DFT results

Crystal & Space group & Case & Method & Remark & Result \\
\hline
Hf3Zr3O2 & P1 & - & PBEsol & - & DOS within ~0.4 eV of EF 0.531 states/eV per atom; ΔE_mix vs. R-3c Zr3O and R-3c Hf3O 1.713 meV/atom \\
Mg3Y3CuZnAl & P-6 & Sc on the Y site (Sc_Y), 1 in 9 & HSE06 & - & DOS within ~0.4 eV of EF 0.562 states/eV per atom \\
PdTa2Te6 & C2/m & neutral Pd-on-Te antisite (site 3 of 3), 27-atom cell & rVV10 & - & DOS within ~0.4 eV of EF 0.371 states/eV per atom \\
Mo4Ni3 & Cmmm & Cr on the Mo site (Cr_Mo) (15-fold site), 1 in 16 & HSE06 & doubtful: the cells may be in different spin or electronic states, so their differences needn't come from the stated change & DOS within ~0.4 eV of EF 0.548 states/eV per atom \\
La2Pt6Pd2P & Cm & neutral La self-interstitial (La_i), 33-atom cell & r2SCAN & - & DOS within ~0.4 eV of EF 0.412 states/eV per atom \\
AlB2-type CrB2 & - & P on the B site (P_B), 25% P & BEEF-vdW & - & DOS within ~0.4 eV of EF 0.558 states/eV per atom; spin polarization near the Fermi level 12.74 %; total spin magnetic moment of the cell 2.801 μB; maximum atom-resolved spin moment 1.675 μB \\
TiTaRu2 & Cmmm & Nb substituting for Ti (site 2 of 2), 1 in 6 & PBEsol & - & DOS within ~0.4 eV of EF 0.832 states/eV per atom \\
WTi3Mo2C6 & C2/m & - & r2SCAN+SOC & - & DOS within ~0.4 eV of EF 0.315 states/eV per atom \\
PrPd3S4 & Pm-3n & Y substituting for Pr, 1 in 4 & PBEsol+SOC & doubtful & DOS within ~0.4 eV of EF 0.704 states/eV per atom \\
ordered Ta1.5Nb0.5VC3 & P3m1 & neutral missing C atom (Va_C) (site 4 of 6), 48-atom cell & PBEsol & - & DOS within ~0.4 eV of EF 0.414 states/eV per atom \\
Fe2CoGa & P4/mmm & Sn on the Ga site (Sn_Ga), 1 in 8 & r2SCAN & - & DOS within ~0.4 eV of EF 0.522 states/eV per atom; spin polarization near the Fermi level -32.06 %; total spin magnetic moment of the cell 55.91 μB; maximum atom-resolved spin moment 2.828 μB \\
Y2RhNi3Ga4 & C222 & - & PBEsol & - & DOS within ~0.4 eV of EF 0.611 states/eV per atom \\
ScHfPd6 & P4/mmm & - & r2SCAN & - & DOS within ~0.4 eV of EF 0.394 states/eV per atom \\
Ta3WO6 & R3 & - & LDA & doubtful: the cells may differ in a second way, such as a distortion that only some of them made, so their differences needn't come from the stated change & DOS within ~0.4 eV of EF 0.530 states/eV per atom \\
Hf2ZrNbN4 & Pmm2 & - & r2SCAN & - & DOS within ~0.4 eV of EF 0.317 states/eV per atom \\
MnAg2Au6Cu2 & C2/m & - & PBEsol & - & DOS within ~0.4 eV of EF 0.312 states/eV per atom; spin polarization near the Fermi level -8.86 %; maximum atom-resolved spin moment 4.014 μB; ΔE_mix vs. C2/m MnAu8Cu2 and C2/m MnAg8Cu2 -16.74 meV/atom \\
Ba3ZrRu2O9 & P6_3/mmc & neutral missing Ba atom (v_Ba) (site 2 of 2), 30-atom cell & LAK & - & DOS within ~0.4 eV of EF 0.485 states/eV per atom \\
ordered Pd3Te0.5S0.5 & Amm2 & - & SOGGA & - & DOS within ~0.4 eV of EF 0.635 states/eV per atom \\
Sc6Rh5Ge & Immm & neutral Rh vacancy (site 1 of 3), 24-atom cell & r2SCAN & - & DOS within ~0.4 eV of EF 0.473 states/eV per atom \\
O3-LiTiS2 & - & - & mTASK & - & DOS within ~0.4 eV of EF 0.481 states/eV per atom \\
Hf5ZrN5 & C2/m & neutral N vacancy (site 1 of 3), 33-atom cell & HSE06 & - & DOS within ~0.4 eV of EF 0.319 states/eV per atom \\
Hf2GaC & R3m & Ge substituting for Ga, 1 in 7 & r2SCAN & - & DOS within ~0.4 eV of EF 0.304 states/eV per atom \\
Hf3VC2As2 & P3m1 & neutral missing Hf atom (Va_Hf) (site 1 of 3), 32-atom cell & HSE06 & - & DOS within ~0.4 eV of EF 0.362 states/eV per atom \\
ScZrCoSi2 & C2/m & - & PBEsol & - & DOS within ~0.4 eV of EF 0.599 states/eV per atom \\
BaPt4In & F-43m & - & PBEsol & doubtful & DOS within ~0.4 eV of EF 0.364 states/eV per atom \\
VSiSb & P4/nmm & neutral Si-on-Sb antisite defect (Si_Sb), 24-atom cell & PBEsol & - & DOS within ~0.4 eV of EF 0.338 states/eV per atom \\
CaNiCuSi2 & I-4m2 & - & MS-B86bl & - & DOS within ~0.4 eV of EF 0.465 states/eV per atom \\
V3MoO6 & R3 & Cl substituting for O (site 2 of 2), 1 in 24 & LDA & doubtful & DOS within ~0.4 eV of EF 0.624 states/eV per atom; spin polarization near the Fermi level 50.51 %; total spin magnetic moment of the cell 13.05 μB; maximum atom-resolved spin moment 1.413 μB \\
NbMo3 & Fm-3m & Mn on the Mo site (Mn_Mo) (next to 8 Mo), 4.17% Mn & vdW-DF3-opt2 & - & DOS within ~0.4 eV of EF 0.567 states/eV per atom \\
Ti3AlCN MAX phase & P-3m1 & - & optPBE-vdW & - & DOS within ~0.4 eV of EF 0.425 states/eV per atom \\
Ti6Ir7Al16 & Fm-3m & neutral missing Ir atom (v_Ir) (site 2 of 2), 29-atom cell & r2SCAN-L & - & DOS within ~0.4 eV of EF 0.515 states/eV per atom \\
ordered Zr0.25Ti0.75Se2 & P2/m & - & MS1 & - & DOS within ~0.4 eV of EF 0.217 states/eV per atom \\